First-principles data

WMoS2Te2 (space group Cm), +1.5% biaxial strain in the (100) plane, other dimensions held by GW (G0W0 from PBEsol) → computed band gap 0.95 eV